Calculated properties

## gas-phase dissociative ionization e⁻ + RhCp(CO)(OH2) → Rh(CO)(OH2)⁺ + Cp + 2 e⁻
ωB97M-V//ωB97X-D3(BJ) results
remark: not checked against measurements; a ground state's spin is unsure
thermodynamic threshold energy at 0 K: 9.71 eV

## dissociative electron ionisation of an isolated GeH(OH)₂ molecule into GeH(OH)⁺, neutral OH and 2 outgoing electrons
B2GP-PLYP-D3(BJ)//ωB97X-D3(BJ) results
remark: not checked against measurements
thermodynamic threshold energy at 0 K: 11.73 eV

## gas-phase reaction of Rh(NO) with a free electron to produce Rh and the NO⁻ anion
B2GP-PLYP-D3(BJ)//ωB97X-D3(BJ) results
remark: not checked against measurements; a ground state's spin is unsure; an atom's spin-orbit lowering may be too small
thermodynamic threshold energy at 0 K: 3.23 eV

## the gas-phase dissociative electron attachment e⁻ + InMe2(SiH3) → InMe(SiH3) + CH3⁻
PBE0-D3(BJ)//ωB97X-D3(BJ) results
remark: not checked against measurements
thermodynamic threshold energy at 0 K: 2.64 eV

## gas-phase dissociative ionization e⁻ + pyrrolidine → C4H8N⁺ (SMILES [CH]1CCCN1) + H + 2 e⁻
CCSD(T)//ωB97X-D3(BJ) results
thermodynamic threshold energy at 0 K: 9.09 eV

## gas-phase dissociative electron attachment e⁻ + mmp → CH3OCH2C(O)CH3 + CH3⁻, parent molecule: 1-methoxy-2-methyl-2-propoxyl radical
B2GP-PLYP-D3(BJ)//ωB97X-D3(BJ) results
remark: not checked against measurements
thermodynamic threshold energy at 0 K: 0.13 eV

## the gas-phase dissociative electron attachment e⁻ + Cu(acac)(NH3) → Cu(NH3) + acac⁻, acac: acetylacetonato
ωB97M-V//ωB97X-D3(BJ) results
remark: not checked against measurements
thermodynamic threshold energy at 0 K: 1.33 eV

## gas-phase ion-pair formation e⁻ + ZrCp2Cl2 → ZrCpCl2⁺ + Cp⁻ + e⁻
B2GP-PLYP-D3(BJ)//ωB97X-D3(BJ) results
remark: not checked against measurements
thermodynamic threshold energy at 0 K: 9.00 eV

## the gas-phase dissociative electron attachment e⁻ + InO2 → InO⁻ + O
CCSD(T)//ωB97X-D3(BJ) results
remark: not checked against measurements
thermodynamic threshold energy at 0 K: 0.03 eV

## reaction IrO₄(g) + e⁻ → IrO₃(g) + O⁻(g)
B2GP-PLYP-D3(BJ)//ωB97X-D3(BJ) results
remark: not checked against measurements; the double hybrid and the other functionals disagree; spin-contaminated
thermodynamic threshold energy at 0 K: 2.40 eV

## the gas-phase dissociative ionization e⁻ + BBr3(py) → BBr3⁺ + pyridine + 2 e⁻, py: pyridine
ωB97M-V//ωB97X-D3(BJ) results
remark: not checked against measurements
thermodynamic threshold energy at 0 K: 11.62 eV

## dissociative electron ionisation of an isolated OAc molecule into CO₂⁺, neutral CH₃ and 2 outgoing electrons, parent molecule: the neutral radical of the acetato ligand
B2GP-PLYP-D3(BJ)//ωB97X-D3(BJ) results
remark: not checked against measurements
thermodynamic threshold energy at 0 K: 13.20 eV

## gas-phase ion-pair formation e⁻ + ZnEt(NEt2) → Zn(NEt2)⁻ + C2H5⁺ + e⁻
B2GP-PLYP-D3(BJ)//ωB97X-D3(BJ) results
remark: not checked against measurements
thermodynamic threshold energy at 0 K: 9.77 eV

## the gas-phase dissociative ionization e⁻ + TiCp(OMe)3 → TiCp(OMe)2⁺ + OCH3 + 2 e⁻
r2SCAN-D4//ωB97X-D3(BJ) results
remark: not checked against measurements
thermodynamic threshold energy at 0 K: 9.84 eV

## the gas-phase dissociative electron attachment e⁻ + IrMeF3 → IrMeF2⁻ + F
PBE0-D3(BJ)//ωB97X-D3(BJ) results
remark: not checked against measurements; a ground state's spin is unsure
thermodynamic threshold energy at 0 K: 0.67 eV

## gas-phase dissociative ionization e⁻ + Ir(hfac)(C2H4)2 → Ir(C2H4)2 + hfac⁺ (rearranged) + 2 e⁻, hfac: hexafluoroacetylacetonato
PBE0-D3(BJ)//ωB97X-D3(BJ) results
remark: not checked against measurements
thermodynamic threshold energy at 0 K: 14.09 eV